{"compound": "post-perovskite CoF₃Na", "system": "Cl_F center (site 1 of 2), 1 in every 18 substituted", "method": "r2SCAN", "remark": "doubtful: the cell isn't fully relaxed", "substitution energy E_sub [eV]": 2.79}
{"compound": "AuIn₂", "space_group": "P31m", "system": "Ag_Au center (site 1 of 2), 1 in every 9 substituted", "method": "optB88-vdW", "remark": "doubtful: it includes the strain energy of another functional's geometry", "substitution energy E_sub [eV]": 0.55}
{"compound": "Zn3Al2Si3N8", "space_group": "Pm", "system": "O substituting for N (site 6 of 8), 1 in 16", "method": "HSE06", "remark": "doubtful: it includes the strain energy of another functional's geometry", "substitution energy E_sub [eV]": -0.60}
{"compound": "Te₄Ti₅", "space_group": "I4/m", "system": "Pt_Ti center (12-fold site), 1 in every 15 substituted", "method": "r2SCAN+rVV10", "substitution energy E_sub [eV]": -0.01}
{"compound": "Ba₂IrO₄", "space_group": "I4/mmm", "system": "K_Ba center, 1 in every 10 substituted", "method": "HSE06", "substitution energy E_sub [eV]": 3.31}
{"compound": "Al₂As₆GaIn₃", "space_group": "Pm", "system": "Ge_Al center (site 2 of 2), 1 in every 4 substituted", "method": "PBEsol", "remark": "doubtful", "substitution energy E_sub [eV]": 1.37}
{"compound": "CdS₄SeZn₄", "space_group": "I-4m2", "system": "P_Se center, 1 in every 5 substituted", "method": "PBEsol", "remark": "doubtful", "substitution energy E_sub [eV]": 2.02}
{"compound": "AlO₆Pb₂Ta", "space_group": "R-3", "system": "Si_Al center, 1 in every 4 substituted", "method": "GAM", "substitution energy E_sub [eV]": 2.78}
{"compound": "alpha-Sn", "space_group": "Fd-3m", "system": "Ru_Sn center, 1 in every 32 substituted", "method": "PBEsol", "substitution energy E_sub [eV]": 2.07}
{"compound": "SbScSe₂Te", "space_group": "P1", "system": "As_Te center (next to 2 Sb and 1 Sc), 1 in every 6 substituted", "method": "r2SCAN+D3(BJ)-ATM", "substitution energy E_sub [eV]": 0.99}
{"compound": "Be₂LiNaP₂", "space_group": "P-3m1", "system": "Au_Be center, 1 in every 8 substituted", "method": "PBEsol", "remark": "doubtful", "substitution energy E_sub [eV]": 1.13}
{"compound": "Ti3IrPdIn3", "space_group": "P-6", "system": "Mo substituting for Ti, 1 in 9", "method": "PET-OMat-S (machine-learned potential)", "substitution energy E_sub [eV]": 1.54}